## MgGaAlO4 (space group R3m), on the lattice of MgInAlO4
r2SCAN results
mean nearest-neighbour distance: 1.964 angstrom
average Ga-site bond length (6 nearest neighbors): 2.127 angstrom

## KAlGeO4 (space group I-4), on the lattice of KAlSiO4
r2SCAN results
mean nearest-neighbour distance: 1.866 angstrom
average Ge-site bond length (4 nearest neighbors): 1.735 angstrom

## Al$_2$Mg$_6$N (space group No. 225), fixed Mg$_6$Ga$_2$N cell
r2SCAN results
mean nearest-neighbour distance: 2.318 angstrom
average Al-site bond length (12 nearest neighbors): 3.032 angstrom

## Ca$_2$TeCl$_2$ (space group No. 164), fixed Sr$_2$TeCl$_2$ cell
r2SCAN results
mean nearest-neighbour distance: 3.047 angstrom
average Ca-site bond length (7 nearest neighbors): 3.171 angstrom

## InRb$_3$H$_6$ (space group No. 225), fixed Rb$_3$RhH$_6$ cell
r2SCAN results
mean nearest-neighbour distance: 2.190 angstrom
average In-site bond length (6 nearest neighbors): 1.897 angstrom

## WSTe (space group F-43m), on the lattice of SnSTe
r2SCAN results
mean nearest-neighbour distance: 2.619 angstrom
average W-site bond length (3 nearest neighbors): 2.376 angstrom

## Al$_2$In$_2$PAs$_3$ (space group No. 115), ε$_{biax}$ = +2% in the (110) plane, all other strains zero
HSE06 results
mean nearest-neighbour distance: 2.536 angstrom
shortest bond length from P to its first coordination sphere: 2.581 angstrom
longest P–X distance (X = first-shell neighbor): 2.581 angstrom

## ZnMgCdSSe$_2$ (space group No. 9), uniaxially strained by +1.5% along [010], zero transverse strain
r2SCAN results
mean nearest-neighbour distance: 2.445 angstrom
shortest bond length from Zn to its first coordination sphere: 2.352 angstrom
longest Zn–X distance (X = first-shell neighbor): 2.485 angstrom

## GeSb$_2$Se$_4$ (space group No. 166), uniaxially strained by -2.25% along [0001], zero transverse strain
r2SCAN+rVV10 results
mean nearest-neighbour distance: 2.786 angstrom
shortest bond length from Se to its first coordination sphere: 2.779 angstrom
longest Se–X distance (X = first-shell neighbor): 2.983 angstrom

## PtCuSb2 (space group P-3m1), on the lattice of NiCuSb2
PBEsol results
mean nearest-neighbour distance: 2.587 angstrom
average Pt-site bond length (8 nearest neighbors): 2.628 angstrom

## ZnRbAs (space group No. 194), fixed KZnAs cell
HSE06 results
mean nearest-neighbour distance: 2.819 angstrom
average Rb-site bond length (12 nearest neighbors): 3.562 angstrom

## CdGe4Te5 (space group I4/mmm), on the lattice of CdSn4Te5
r2SCAN results
mean nearest-neighbour distance: 2.899 angstrom
average Ge-site bond length (6 nearest neighbors): 3.155 angstrom

## MoNb$_3$S$_8$ (space group No. 160), ε$_{biax}$ = +3% in the (0001) plane, all other strains zero
rVV10 results
mean nearest-neighbour distance: 2.496 angstrom
shortest bond length from Nb to its first coordination sphere: 2.508 angstrom
longest Nb–X distance (X = first-shell neighbor): 2.529 angstrom

## Sn$_2$RbCsO$_3$ (space group No. 5), fixed CsKSn$_2$O$_3$ cell
r2SCAN results
mean nearest-neighbour distance: 2.345 angstrom
average Rb-site bond length (6 nearest neighbors): 3.069 angstrom

## GaZnCu (space group No. 189), fixed IrZnGa cell
r2SCAN results
mean nearest-neighbour distance: 2.569 angstrom
average Cu-site bond length (11 nearest neighbors): 2.691 angstrom

## zinc-blende beryllium sulfide, ε$_{biax}$ = +3% in the (001) plane, all other strains zero
r2SCAN results
mean nearest-neighbour distance: 2.152 angstrom
shortest bond length from Be to its first coordination sphere: 2.152 angstrom
longest Be–X distance (X = first-shell neighbor): 2.152 angstrom

## CsRb2KH4 (space group P4/mmm, no. 123), -4.5% biaxial strain in the (001) plane, other dimensions held
HSE06 results
mean nearest-neighbour distance: 2.899 angstrom
shortest bond length from H to its first coordination sphere: 2.899 angstrom
longest H–X distance (X = first-shell neighbor): 3.032 angstrom

## cubic boron arsenide (space group No. 216), ε$_{biax}$ = +2% in the (110) plane, all other strains zero
r2SCAN results
mean nearest-neighbour distance: 2.090 angstrom
shortest bond length from As to its first coordination sphere: 2.090 angstrom
longest As–X distance (X = first-shell neighbor): 2.110 angstrom

## CsCa$_2$NaCl$_6$ (space group No. 146), fixed NaSr$_2$CsCl$_6$ cell
r2SCAN results
mean nearest-neighbour distance: 2.869 angstrom
average Ca-site bond length (6 nearest neighbors): 2.804 angstrom

## Sb4GaPAs4 (space group R3m), on the lattice of In4GaPAs4
PBEsol results
mean nearest-neighbour distance: 2.722 angstrom
average Sb-site bond length (4 nearest neighbors): 2.787 angstrom

## Nb$_2$VZrN$_4$ (space group No. 156), fixed ZrTaNb$_2$N$_4$ cell
r2SCAN results
mean nearest-neighbour distance: 2.202 angstrom
average V-site bond length (6 nearest neighbors): 2.156 angstrom

## Hg4ZnS5 (space group I-4m2), +1% uniaxial strain along [100], other dimensions held
r2SCAN results
mean nearest-neighbour distance: 2.510 angstrom
shortest bond length from Hg to its first coordination sphere: 2.565 angstrom
longest Hg–X distance (X = first-shell neighbor): 2.570 angstrom

## Hg$_4$SSe$_2$Te (space group No. 12), fixed Sn$_4$SSe$_2$Te cell
r2SCAN results
mean nearest-neighbour distance: 2.790 angstrom
average Hg-site bond length (6 nearest neighbors): 3.035 angstrom

## InMgSrRb (space group No. 216), fixed BaSrMgIn cell
r2SCAN results
mean nearest-neighbour distance: 3.642 angstrom
average Rb-site bond length (8 nearest neighbors): 3.642 angstrom